Calculated properties

Calculations on ZnAl4O7 (C2/c, monoclinic) (at 300 K) with DFT (r2SCAN) yield a lattice thermal conductivity κ_L in the a direction of 3.6 W/m-K, a b-axis lattice thermal conductivity of 3.2 W/m-K and a phonon thermal conductivity parallel to c of 5.8 W/m-K.

With r²SCAN+U, we obtain for NiMnSc2O6 (P21/c, monoclinic) (at 600 K) a κ_L of 2.9 W/m-K, a lattice thermal conductivity κ_l in the absence of isotopic disorder of 2.9 W/m-K, a phonon thermal conductivity for a grain size of 100 nm of 2.6 W/m-K, a lattice thermal diffusivity α_L of 0.76 mm²/s, a C_V/V of 3.88 MJ/(m³ K) and an anharmonic phonon line width in % of frequency (heat-capacity-weighted average) of 5.7.

Calculations on Ba3Mn2V4O14F2 (C2/m, monoclinic) (at 300 K) with r²SCAN+U yield a κ_L of 1.8 W/m-K, a lattice thermal conductivity κ_l in the absence of isotopic disorder of 1.8 W/m-K, a phonon thermal conductivity for a grain size of 100 nm of 1.5 W/m-K, a lattice thermal diffusivity α_L of 0.80 mm²/s, a C_V/V of 2.19 MJ/(m³ K) and an anharmonic phonon line width in % of frequency (heat-capacity-weighted average) of 3.3.

Calculations on Li2TeO3 (C2/c, monoclinic) (at 300 K) with r²SCAN+rVV10 yield a lattice thermal conductivity κ_L in the a direction of 7.8 W/m-K, a b-axis lattice thermal conductivity of 7.9 W/m-K and a phonon thermal conductivity parallel to c of 2.2 W/m-K.

With r²SCAN+U, we obtain for orthorhombic perovskite DyCoO3 (at 600 K) a κ_L of 4.8 W/m-K, a lattice thermal conductivity κ_l in the absence of isotopic disorder of 4.8 W/m-K, a phonon thermal conductivity for a grain size of 100 nm of 3.6 W/m-K, a lattice thermal diffusivity α_L of 1.3 mm²/s, a C_V/V of 3.74 MJ/(m³ K) and an anharmonic phonon line width in % of frequency (heat-capacity-weighted average) of 3.0.

Calculations on CaV(BO3)2 (P-1, triclinic) (at 600 K) with r²SCAN+U yield a κ_L of 4.5 W/m-K, a lattice thermal conductivity κ_l in the absence of isotopic disorder of 4.6 W/m-K, a phonon thermal conductivity for a grain size of 100 nm of 3.9 W/m-K, a lattice thermal diffusivity α_L of 1.3 mm²/s, a C_V/V of 3.43 MJ/(m³ K) and an anharmonic phonon line width in % of frequency (heat-capacity-weighted average) of 3.4.

With DFT (r2SCAN), we obtain for YIn(PO4)2 (I-4m2, tetragonal) (at 600 K) a κ_L of 3.7 W/m-K, a lattice thermal conductivity κ_l in the absence of isotopic disorder of 3.7 W/m-K, a phonon thermal conductivity for a grain size of 100 nm of 3.1 W/m-K, a lattice thermal diffusivity α_L of 1.2 mm²/s, a C_V/V of 3.13 MJ/(m³ K) and an anharmonic phonon line width in % of frequency (heat-capacity-weighted average) of 3.3.

Calculations on MgS (R3m, rhombohedral) (at 600 K) with DFT (r2SCAN) yield a lattice thermal conductivity κ_L in the a direction of 14 W/m-K, a b-axis lattice thermal conductivity of 14 W/m-K and a phonon thermal conductivity parallel to c of 12 W/m-K.

With DFT (r2SCAN), we obtain for gamma-CuMoO4 (at 600 K) a κ_L of 1.7 W/m-K, a lattice thermal conductivity κ_l in the absence of isotopic disorder of 1.7 W/m-K, a phonon thermal conductivity for a grain size of 100 nm of 1.6 W/m-K, a lattice thermal diffusivity α_L of 0.58 mm²/s, a C_V/V of 2.98 MJ/(m³ K) and an anharmonic phonon line width in % of frequency (heat-capacity-weighted average) of 6.9.

With DFT (r2SCAN), we obtain for Ba2La2ZnW2O12 (R-3) (at 300 K) a lattice thermal conductivity κ_L in the a direction of 2.5 W/m-K, a b-axis lattice thermal conductivity of 2.5 W/m-K and a phonon thermal conductivity parallel to c of 1.8 W/m-K.

With DFT (r2SCAN), we obtain for SrZnOSe (P63mc, hexagonal) (at 300 K) a κ_L of 4.9 W/m-K, a lattice thermal conductivity κ_l in the absence of isotopic disorder of 4.9 W/m-K, a phonon thermal conductivity for a grain size of 100 nm of 3.6 W/m-K, a lattice thermal diffusivity α_L of 2.7 mm²/s, a C_V/V of 1.81 MJ/(m³ K) and an anharmonic phonon line width in % of frequency (heat-capacity-weighted average) of 1.4.

With DFT (r2SCAN), we obtain for kiddcreekite Cu6SnWS8 (at 300 K) a κ_L of 6.9 W/m-K, a lattice thermal conductivity κ_l in the absence of isotopic disorder of 7.0 W/m-K, a phonon thermal conductivity for a grain size of 100 nm of 2.9 W/m-K, a lattice thermal diffusivity α_L of 3.6 mm²/s, a C_V/V of 1.90 MJ/(m³ K) and an anharmonic phonon line width in % of frequency (heat-capacity-weighted average) of 2.4.